Computed values

Task: estimate the rev-vdW-DF2 result for NH$_2$NH on the (0001) surface of ruthenium precovered with 9.8 NH species per nm² (1.02 nm² cell) (remark: the layer rearranges into a higher form than its reference, and a lower one may exist).
Answer: d(N_ads–Ru_surf), shortest 2.09 Å, N–H bond length in the adsorbate 1.03 Å and length of the N–N bond in the adsorbed state 1.45 Å